{"compound": "TaNbCo₆Al₄", "space_group": "I4/mmm", "system": "-0.75% biaxial strain parallel to (001)", "method": "HSEsol", "average volume per atom [Å³ per atom]": 11.6}
{"compound": "BaSO₃", "space_group": "P2₁/m", "method": "r2SCAN meta-GGA", "average volume per atom [Å³ per atom]": 16.4}
{"compound": "TaAlPt₄", "space_group": "F4̄3m", "method": "mBEEF", "average volume per atom [Å³ per atom]": 15.8}
{"compound": "AgInSe2", "space_group": "R-3m", "lab value": "AgInSe2 (I-42d): formation enthalpy -241.8 kJ/mol, or -0.6265 eV/atom", "method": "HSE06 hybrid DFT", "E_f [eV per atom]": -0.44}